Simulation summary

Within PBEsol+D3(BJ), a (110) slab of Li2ClF [P4/mmm] (slab thickness = 11.9 Å) (remark: doubtful: the cells may differ in a second way, such as a distortion that only some of them made, so their differences needn't come from the stated change) is found to have a specific surface energy of 0.21 J/m².
Within DFT (PBEsol), the (100) surface of CaNi2P2 [I4/mmm] (7.7 Å film) is found to have a specific surface energy of 1.38 J/m².
Within optB88-vdW, the (10-10) surface of Zr3CN2 [P-3m1] (11.3 Å film) (remark: doubtful: it includes the strain energy of another functional's geometry) is found to have a specific surface energy of 2.96 J/m².
Within DFT-LDA, a (10-10) slab of NbTa2C3 [P-3m1] (slab thickness = 10.8 Å) is found to have a specific surface energy of 3.90 J/m².